Calculated properties

| crystal | space group | case | theory | remark | density of electronic states g(E) within roughly 0.4 eV on either side of the Fermi level [states/eV per atom] |
|---|---|---|---|---|---|
| Mg6Pt5Au | P2/m | neutral N interstitial, 24-atom cell | HSE06 | - | 0.192 |
| Sb4Se3 | R-3m | - | rev-vdW-DF2 | - | 0.139 |
| CaLa2Zn | P4/mmm | La_Ca^0, 32-atom simulation cell | HSE06 | - | 0.861 |
| ZrTa2N4 | Cmcm | As substituting for N (next to 4 Ta), 4.17% As | r2SCAN+D3(BJ) | doubtful: the cells may differ in a second way, such as a distortion that only some of them made, so their differences needn't come from the stated change | 0.220 |
| RhPd2In4 | I4/mmm | Pd_Rh^0, 28-atom simulation cell | vdW-DF3-opt2 | - | 0.465 |
| Zr5CSb3 | P63/mcm | - | r2SCAN | - | 0.522 |
| Ti2MoGa2 | P4/mbm | Ge_Ga, 1-in-12 replacement | PBEsol | - | 0.645 |
| CaSc4Se5 | C2/m | Hf substituting for Sc (site 1 of 2), 1 in 12 | HSE06 | - | 0.327 |